Simulation summary

Formula	Symmetry	System	Theory	Heat of solution of Mn on Zr's site [eV]	Heat of solution of Mn on Zr's site at saturation [eV]	Change of volume by one atom of Mn on Zr's site [Å³]
Sc2Zr3N4	P-3m1	dilute Mn solute	PBEsol	1.57	1.75	-7.3